First-principles data

[transition-state theory on r²SCAN+rVV10] α-cristobalite SiO2(101) with 4.9 single silanols per nm², etch step (*O)3HfF + H2O(g) → (*O)2HfF(OH)···*OH (H2O adding across the Hf-O back bond; Hf in place of the reacting Si atom), 1.63 nm² cell (remark: this method missed its lab check on barriers): log10 of the rate of crossing the barrier in s⁻¹ (from the gas at 1 Torr, per free site, 600 °C) = 4.3, log10 of the rate constant of crossing the barrier in s⁻¹ (from the adsorbed state, 25 °C) = 0.8, log10 of the rate constant of crossing the barrier in s⁻¹ (from the adsorbed state, 250 °C) = 6.1, log10 of the rate constant of crossing the barrier in s⁻¹ (from the adsorbed state, 600 °C) = 8.9
[transition-state theory on rev-vdW-DF2//r²SCAN+rVV10] F-terminated Si(100)-(2×1), one F per dimer atom, etch step (*Ge)(*Si)SiF2 + HF(g) → (*Si)SiF3 + *GeH (HF breaking the Si-Ge back bond; once the site has reacted with 1 F2; Ge in place of one of the site's Si neighbours), periodic surface cell, 1.18 nm² in area (remark: r2SCAN+rVV10 missed its lab check on barriers): log10 of the rate of crossing the barrier in s⁻¹ (from the gas at 1 Torr, per free site, 25 °C) = -13.4, log10 of the rate of crossing the barrier in s⁻¹ (from the gas at 1 Torr, per free site, 250 °C) = -6.5, log10 of the rate of crossing the barrier in s⁻¹ (from the gas at 1 Torr, per free site, 600 °C) = -2.8, log10 of the rate constant of crossing the barrier in s⁻¹ (from the adsorbed state, 25 °C) = -7.9, log10 of the rate constant of crossing the barrier in s⁻¹ (from the adsorbed state, 250 °C) = 0.7